Calculated properties

Sc-Cu-Bi compound Sc2Cu2Bi (P4/mbm, #127), neutral interstitial nitrogen atom, 30-site supercell
functional: r²SCAN+SOC
electronic DOS in a window of about ±0.4 eV centered on the Fermi energy: 0.466 states/eV per atom